First-principles data

gaseous Ni(dmamp)2, name: bis(1-dimethylamino-2-methyl-2-propoxo)nickel by ωB97M-V without VV10//ωB97X-D3(BJ) (remark: not checked against measurements) => isotropic static electronic polarizability 29.0 Å3
gaseous SeF2, name: selenium difluoride by ωB97M-V without VV10//ωB97X-D3(BJ) (remark: not checked against measurements) => isotropic static electronic polarizability 4.31 Å3